According to DD-RSH-CAM with spin-orbit coupling, LaOBr in P4/nmm has a theoretical lowest direct band-to-band transition energy minus band gap in DD-RSH-CAM of 0.00 eV.

At the DD-RSH-CAM level, CaMgAl4C4 in P-3m1 shows a theoretical lowest direct band-to-band transition energy minus band gap in DD-RSH-CAM of 0.97 eV.

According to DD-RSH-CAM with spin-orbit coupling, HgV2O6 in Pbca has a theoretical lowest direct band-to-band transition energy minus band gap in DD-RSH-CAM of 0.01 eV.

According to DD-RSH-CAM with spin-orbit coupling, AgNbO3 in R3c has a theoretical lowest direct band-to-band transition energy minus band gap in DD-RSH-CAM of 0.00 eV.

According to DD-RSH-CAM with spin-orbit coupling, ZnSiAs2 in P-42c has a theoretical lowest direct band-to-band transition energy minus band gap in DD-RSH-CAM of 0.36 eV.

At the DD-RSH-CAM with spin-orbit coupling level, Cs3RbTe3S3 in P1 shows a theoretical lowest direct band-to-band transition energy minus band gap in DD-RSH-CAM of 0.05 eV.

According to DD-RSH-CAM with spin-orbit coupling, Cu2BeSiSe4 in I-4 has a theoretical lowest direct band-to-band transition energy minus band gap in DD-RSH-CAM of 0.04 eV.

At the DD-RSH-CAM with spin-orbit coupling level, BaPbAl4O8 in Pm shows a theoretical lowest direct band-to-band transition energy minus band gap in DD-RSH-CAM of 0.04 eV.